fluorinated rutile SnO2 (110) facet with 9.3 × 10¹⁴ F atoms/cm², reaction Sn(acac)3* + F* + Hacac(g) → Sn(acac)4* + HF(g) at a top Sn atom (originally bonded to 5 O and 1 F), surface unit cell of 1.29 nm² | rev-vdW-DF2//r2SCAN+rVV10 (remark: not checked against measurements; a state may be metastable; crowded by its periodic images; sensitive to the slab's thickness) | energy change on ligand uptake 0.96 eV
α-AlF3(01-12) decorated with a single added AlF3 unit, reaction Al* + pyridine(g) → Al(py)* (py = pyridine) at the added Al atom (originally bonded to 5 F), surface unit cell of 1.92 nm² | HSE06-D3(BJ)//r2SCAN+rVV10 (remark: not checked against measurements; a state may be metastable) | energy change on ligand uptake -1.14 eV
adsorbate-free α-Al2O3(0001), reaction AlCl3* + TMEDA(g) → AlCl3(TMEDA)* (TMEDA = tetramethylethylenediamine) at a top Al atom (originally bonded to 3 O), surface unit cell of 1.37 nm² | rev-vdW-DF2//r2SCAN+rVV10 (remark: not checked against measurements; a state may be metastable) | energy change on ligand uptake 1.44 eV
CoCl2(10-14) facet, reaction Co* + Cl* + Hhfac(g) → Co(hfac)* + HCl(g) at a top Co atom (originally bonded to 5 Cl), surface unit cell of 1.49 nm² | r2SCAN+rVV10 (remark: not checked against measurements) | energy change on ligand uptake 0.37 eV
β-ZrF4(100) with one added ZrF4 unit, reaction Zr(NH3)* + NH3(g) → Zr(NH3)2* at the added Zr atom (originally bonded to 6 F), surface unit cell of 1.54 nm² | rev-vdW-DF2//r2SCAN+rVV10 (remark: not checked against measurements) | energy change on ligand uptake -1.37 eV
amorphous ZrF4 model, reaction Zr(CH3)2* + F* + Al(CH3)3(g) → Zr(CH3)3* + AlF(CH3)2(g) at a top Zr atom (originally bonded to 6 F), surface unit cell of 1.39 nm² | r2SCAN+rVV10 (remark: not checked against measurements; one site of one small amorphous model) | energy change on ligand uptake 0.81 eV
amorphous HfO2 with 6.7 F/nm², reaction Hf(Me2amd)* + F* + H(Me2amd)(g) → Hf(Me2amd)2* + HF(g) (Me2amd = N,N'-dimethylacetamidinate) at a top Hf atom (originally bonded to 5 F and 1 O), surface unit cell of 1.19 nm² | r2SCAN+rVV10 (remark: not checked against measurements; a state may be metastable; crowded by its periodic images; one patch of a glass that a learned potential made; the surface is metastable, as it has a lower form) | energy change on ligand uptake 0.25 eV
LaF3(0001) facet, reaction La(hfac)2* + F* + Hhfac(g) → La(hfac)3* + HF(g) at a top La atom (originally bonded to 9 F), surface unit cell of 1.33 nm² | RPBE//r2SCAN+rVV10 (remark: not checked against measurements; a state may be metastable; crowded by its periodic images) | energy change on ligand uptake 2.38 eV
fluorinated wz-ZnO(10-10), 11.9 F nm⁻², reaction Zn* + F* + C2H6(g) → Zn(C2H5)* + HF(g) at a top Zn atom (originally bonded to 4 F and 1 O), surface unit cell of 1.34 nm² | RPBE//r2SCAN+rVV10 (remark: not checked against measurements; the surface is metastable, as it has a lower form) | energy change on ligand uptake 1.75 eV
GaF3(01-12), fivefold site, reaction Ga* + F* + SiI4(g) → GaI* + SiFI3(g) at a top Ga atom (originally bonded to 5 F), surface unit cell of 2.01 nm² | r2SCAN+rVV10 (remark: not checked against measurements; a state may be metastable) | energy change on ligand uptake -0.93 eV
fluorinated (-111)-oriented slab of monoclinic HfO2 with 18.3 × 10¹⁴ fluorine atoms per cm², reaction HfH* + F* + SiH4(g) → HfH2* + SiH3F(g) at a top Hf atom (originally bonded to already come out onto the surface, 6.3 Å from its site, and has 6 F), on a reconstructed surface, cell area 1.31 nm² | rev-vdW-DF2//r2SCAN+rVV10 (remark: not checked against measurements; the surface has many rebuilt forms, and lower ones may exist; the surface is metastable, as it has a lower form) | energy change on ligand uptake 0.86 eV
Ru(0001) with an adatom, reaction RuCl2(PMe3)* + PMe3(g) → RuCl2(PMe3)2* at the added Ru atom (originally bonded to 3 Ru), 1.57 nm² cell | RPBE//r2SCAN+rVV10 (remark: not checked against measurements; a state may be metastable; its electronic state is in doubt) | energy change on ligand uptake -0.52 eV
CuCl2(001) facet, reaction Cu* + Cl* + Hhfac(g) → Cu(hfac)* + HCl(g) at a top Cu atom (originally bonded to 4 Cl), surface unit cell of 1.67 nm² | RPBE//r2SCAN+rVV10 (remark: not checked against measurements; a lower magnetic state may exist; its electronic state is in doubt) | energy change on ligand uptake 1.48 eV
NiCl2(10-14) facet, reaction Ni(SMe2)* + SMe2(g) → Ni(SMe2)2* at a top Ni atom (originally bonded to 5 Cl), surface unit cell of 1.44 nm² | r2SCAN+rVV10 (remark: not checked against measurements) | energy change on ligand uptake -0.64 eV
clean anatase TiO2(101), reaction Ti* + CH3OH(g) → Ti(OCH3)* + H* (on O) at a top Ti atom (originally bonded to 5 O), surface unit cell of 1.55 nm² | HSE06-D3(BJ)//r2SCAN+rVV10 (remark: not checked against measurements) | energy change on ligand uptake -0.94 eV
SnF4(001), reaction Sn* + F* + Hacac(g) → Sn(acac)* + HF(g) at a top Sn atom (originally bonded to 6 F), 1.65 nm² cell | rev-vdW-DF2//r2SCAN+rVV10 (remark: not checked against measurements) | energy change on ligand uptake -0.54 eV